Crystal  System  Functional  Remark  Shortest chlorine–molybdenum distance, from the molecule to the surface [Å]  Shortest aluminum–molybdenum distance, from the molecule to the surface [Å]  Precursor Al height relative to the top of the undisturbed layer (highest heavy atom) [Å]  Bader charge of the adsorbate [e]
Mo(110) (clean surface)  AlCl3 adsorbed on a full inhibitor layer of (dimethylamino)trimethylsilane (bound by SiMe3(NMe2) → SiC5H14N* + ½ H2; 2.0 per nm²), 1.54 nm² surface unit cell  r²SCAN+rVV10  the inhibitors move aside, over an unknown barrier  2.59  2.68  -2.6  -0.79